DFT results

| crystal | space group | functional | remark | E_form [eV per atom] |
|---|---|---|---|---|
| TiMoAl | F4̄3m | WC | - | 0.56 |
| Ga₅AlP₃Sb₃ | P3m1 | GGA-PBE | - | -0.22 |
| AsGe2BiSe5 | P3m1 | r²SCAN | doubtful: it includes the strain energy of another functional's geometry | -0.17 |
| LiBiSe₂ | R3̄m | vdW-DF-cx | - | -0.80 |
| Cs2ZrI6 | Fm-3m | LDA | - | -1.63 |
| ordered Al₀.₂₅Ga₀.₇₅N | Cm | PET-OMAD-S (machine-learned potential) | - | -0.83 |
| La2FeAlO6 | R-3 | GGA-PBE | doubtful: it includes the strain energy of another functional's geometry | -2.78 |
| TaWS₄ | P6̄m2 | PBE+D3(BJ) | - | -1.06 |